Simulation summary

Task: estimate the WC result for monoclinic InGa₃As₂SbP in Pm, no. 6 (remark: doubtful: it includes the strain energy of another functional's geometry).
Answer: E_form -0.20 eV/atom

Task: estimate the HSE06 hybrid DFT result for orthorhombic CsAuCdSe₂ in Cmme, no. 67 (biaxially strained by -1.5% in the (001) plane).
Answer: calculated Eg 2.64 eV

Task: estimate the GGA-PBEsol result for cubic LiAg₂Al in Fm-3m, no. 225 (in the unit cell of YAg₂Al).
Answer: calculated Eg 0.00 eV

Task: estimate the r2SCAN meta-GGA result for cubic Fe₃Ge in Fm-3m, no. 225 (remark: without LO-TO splitting).
Answer: highest optical phonon frequency at Γ 282 cm-1